We ran r²SCAN on ZrCoAl5 (P4/mmm) and found that its ε$_{2}$^inter(3 eV) is 18 and its ε$_{2}$^inter(5 eV) is 13.

When Ba$_{2}$Ir$_{2}$ZnSn$_{3}$ (No. 8) is calculated with r²SCAN, the ε$_{2}$^inter(0.5 eV) is 69, the ε$_{2}$^inter(0.75 eV) is 44, the ε$_{2}$^inter(1 eV) is 25, the ε$_{2}$^inter(1.25 eV) is 22, the ε$_{2}$^inter(1.5 eV) is 16 and the ε$_{2}$^inter(2 eV) is 10.

When CuAgSb (No. 216) is calculated with r²SCAN, the ε$_{2}$^inter(0.5 eV) is 18, the ε$_{2}$^inter(0.75 eV) is 25, the ε$_{2}$^inter(1 eV) is 18, the ε$_{2}$^inter(1.25 eV) is 6.6, the ε$_{2}$^inter(1.5 eV) is 3.3 and the ε$_{2}$^inter(2 eV) is 1.3.

We ran r²SCAN on Ti$_{5}$C$_{4}$O (No. 71) and found that its ε$_{2}$^inter(3 eV) is 15 and its ε$_{2}$^inter(5 eV) is 10.

We ran r²SCAN on ScAu$_{4}$Zn$_{6}$ (No. 187) and found that its ε$_{2}$^inter(0.5 eV) is 100, its ε$_{2}$^inter(0.75 eV) is 75, its ε$_{2}$^inter(1 eV) is 55, its ε$_{2}$^inter(1.25 eV) is 46, its ε$_{2}$^inter(1.5 eV) is 33 and its ε$_{2}$^inter(2 eV) is 22.

We ran r²SCAN on Ca$_{2}$Ag$_{12}$Ga$_{5}$ (No. 166) and found that its ε$_{2}$^inter(3 eV) is 6.7 and its ε$_{2}$^inter(5 eV) is 4.5.

We ran r²SCAN on ZnIn$_{2}$Ga$_{9}$ (No. 123) and found that its ε$_{2}$^inter(3 eV) is 7.9 and its ε$_{2}$^inter(5 eV) is 1.5.

We ran r²SCAN on tetragonal TiIr and found that its ε$_{2}$^inter(3 eV) is 24 and its ε$_{2}$^inter(5 eV) is 15.